When a Si atom (in ClH2Si; bonded to 2 H and Cl, and to O of the surface) of reacted SiH2Cl2 (split into ClH2Si (on O) and Cl (on Ta)) on a-Ta2O5 with OH coverage of 4.7 nm⁻² (at a coverage of 0.79/nm²) is calculated with PBEsol ΔSCF on r²SCAN+rVV10 geometries (remark: its lab check passed, but had no case like this; one small patch, and a learned potential made the glass; the surface is metastable, as it has a lower form; other products may be lower), the Si 2p3/2 core ionization energy (relative to the vacuum level of the surface with no adsorbate, calibrated using one experimental peak) is 106.58 eV. When a Si atom (bonded to 4 O, and to O of the surface) of intact adsorbed Si(OEt)4 on bare monoclinic HfO2(001) (coverage 0.95 per nm²) is calculated with HSE06 ΔSCF on r²SCAN+rVV10 geometries (remark: its lab check passed, but had no case like this; the surface is metastable, as it has a lower form; partly dissociated, with a bond stretched by over 18%; at best metastable, as a reacted form is lower), the Si 2p3/2 core ionization energy (relative to the vacuum level of the surface with no adsorbate, calibrated using one experimental peak) is 108.16 eV. When a surface Si atom (bonded to 2 Si and Ge, and to Cl and Ti of the adsorbate; 0.7 Å below the adsorbate-free surface's top heavy atom) beside reacted TiCl4 (split into Cl3Ti (on Ge and Si) and Cl (on Si)) on clean Si0.5Ge0.5(100)-p(2×2) with buckled dimers (at a coverage of 0.82/nm²) is calculated with HSE06 ΔSCF on r²SCAN+rVV10 geometries (remark: its lab check passed, but had no case like this; one random arrangement of the alloy; other products may be lower), the Si 2p3/2 core ionization energy (relative to the vacuum level of the surface with no adsorbate, calibrated using one experimental peak) is 105.11 eV and the Si 2p3/2 core-level shift with respect to the substrate line is 0.89 eV. We ran HSE06 ΔSCF on r²SCAN+rVV10 geometries on a Si atom (in C3H9Si; bonded to 3 C, and to O of the surface) of reacted SiMe3Cl (split into C3H9Si (on O) and Cl (on Ga)) on hydroxylated β-Ga2O3(010), with 5.8 terminal OH and 5.8 bridging OH per nm² (coverage 0.73 per nm²) (remark: its lab check passed, but had no case like this; other products may be lower) and found that its Si 2p3/2 core ionization energy (relative to the vacuum level of the surface with no adsorbate, calibrated using one experimental peak) is 106.43 eV. We ran HSE06 ΔSCF on r²SCAN+rVV10 geometries on a surface Si atom (bonded to 3 N, and to Mo of the adsorbate; 0.1 Å below the adsorbate-free surface's top heavy atom) beside intact adsorbed Mo(CO)6 on bare β-Si3N4(0001) (coverage 0.67 per nm²) (remark: its lab check passed, but had no case like this; the surface is metastable, as it has a lower form; at best metastable, as a reacted form is lower) and found that its Si 2p3/2 core ionization energy (relative to the vacuum level of the surface with no adsorbate, calibrated using one experimental peak) is 107.16 eV and its Si 2p3/2 core-level shift with respect to the substrate line is 0.34 eV. When a Si atom (bonded to N and 3 C) of intact adsorbed SiMe3(NEt2) on W(110) (clean surface) (at a coverage of 0.88/nm²) is calculated with RPBE ΔSCF on r²SCAN+rVV10 geometries (remark: its lab check passed, but had no case like this; the hole is probably overscreened in this small cell), the BE(Si 2p3/2) relative to the Fermi edge with single-line experimental calibration is 101.24 eV. We ran r²SCAN ΔSCF on r²SCAN+rVV10 geometries on a Si atom (in C4H13N2Si; bonded to H and 2 N, and to O of the surface) of the adsorbed product of the step O-H* + SiH(NMe2)3 → O-SiH(NMe2)2* + HNMe2 on hydroxylated (001) surface of anatase TiO2 with 4.7 terminal OH groups per nm² (at a coverage of 0.78/nm²) (remark: its lab check passed, but had no case like this; the real surface's full reconstruction is left out; the product may have lower forms) and found that its Si 2p3/2 core ionization energy (relative to the vacuum level of the surface with no adsorbate, calibrated using one experimental peak) is 106.83 eV. When a surface Si atom (bonded to 4 Ni and Si, and to N of the adsorbate; 0.2 Å above the adsorbate-free surface's top heavy atom) beside intact adsorbed HfCp(NMe2)3 on pristine NiSi(010) in the Pnma setting with b as the smallest lattice parameter (at a coverage of 0.44/nm²) is calculated with PBEsol ΔSCF on r²SCAN+rVV10 geometries (remark: its lab check passed, but had no case like this; the thin slab distorts; the surface is metastable, as it has a lower form), the BE(Si 2p3/2) relative to the Fermi edge with single-line experimental calibration is 100.17 eV and the Si 2p3/2 core-level shift with respect to the substrate line is 0.41 eV. When a Si atom (in SiH3; bonded to 3 H, and to O of the surface) of the adsorbed product of the step O-H* + SiH3(NiPr2) → O-SiH3* + HNiPr2 on OH-terminated α-Al2O3(0001) with terminal and bridging OH densities of 5.1 and 5.1 nm⁻², respectively (at a coverage of 0.73/nm²) is calculated with HSE06 ΔSCF on r²SCAN+rVV10 geometries (remark: its lab check passed, but had no case like this; the product may have lower forms), the Si 2p3/2 core ionization energy (relative to the vacuum level of the surface with no adsorbate, calibrated using one experimental peak) is 106.59 eV. When a surface Si atom (bonded to 2 Si and 4 Ti, and to C of the adsorbate; 0.1 Å above the adsorbate-free surface's top heavy atom; one of 2 alike) beside intact adsorbed C2H2 on bare TiSi2 (001) substrate (C54 phase) (at a coverage of 0.64/nm²) is calculated with PBEsol ΔSCF on r²SCAN+rVV10 geometries (remark: its lab check passed, but had no case like this; the thin slab distorts; the surface is metastable, as it has a lower form), the BE(Si 2p3/2) relative to the Fermi edge with single-line experimental calibration is 99.28 eV and the Si 2p3/2 core-level shift with respect to the substrate line is 0.12 eV. We ran HSE06 ΔSCF on r²SCAN+rVV10 geometries on a surface Si atom (bonded to 3 Si, and to F of the adsorbate; 2.8 Å below the adsorbate-free surface's top heavy atom) beside reacted NF3 (split into N (on Si) and 3 × F (on Si)) on Si(100)-2×1 surface saturated with H–Si–Si–NH2 dimers, all oriented the same way within a row (at a coverage of 0.85/nm²) (remark: other products may be lower) and found that its Si 2p3/2 core ionization energy (relative to the vacuum level of the surface with no adsorbate, calibrated using one experimental peak) is 104.45 eV and its Si 2p3/2 core-level shift with respect to the substrate line is 1.10 eV. When a Si atom (bonded to N and 3 C) of intact adsorbed SiMe3(NMe2) on bare In0.5Ga0.5As(110) surface (at a coverage of 0.69/nm²) is calculated with PBEsol ΔSCF on r²SCAN+rVV10 geometries (remark: its lab check passed, but had no case like this; the alloy is an ordered stand-in), the Si 2p3/2 core ionization energy (relative to the vacuum level of the surface with no adsorbate, calibrated using one experimental peak) is 106.01 eV. We ran PBEsol ΔSCF on r²SCAN+rVV10 geometries on a surface Si atom (bonded to 2 O and C, and to O of the adsorbate; 0.4 Å below the adsorbate-free surface's top heavy atom) beside reacted Hf(OiPr)4 (split into C9H21HfO3 (on O) and C3H7O (on Si)) on amorphous SiO2 with 4.1 Si-CH3 per nm² (coverage 0.34 per nm²) (remark: its lab check passed, but had no case like this; one small patch, and a learned potential made the glass; other products may be lower) and found that its Si 2p3/2 core ionization energy (relative to the vacuum level of the surface with no adsorbate, calibrated using one experimental peak) is 107.21 eV and its Si 2p3/2 core-level shift with respect to the substrate line is -0.63 eV.